Calculated properties

We ran PBEsol on HSE06 geometries on a Ga$_{\mathrm{Sn}}$ center in rutile SnO$_{2}$ (charge +1, spin 1, about C2v symmetry, nucleus: Sn with 6 O at 2.02 to 2.19 Å, 2.19 Å from the atom with the most spin, mean of 2 alike) (remark: not a gapped ground state in this method; the isotropic part lacks core polarization) and found that its isotropic ¹¹⁹Sn hyperfine coupling a is 81.7 MHz and its axial ¹¹⁹Sn hyperfine coupling b (A∥ = a + 2b) is 2.36 MHz.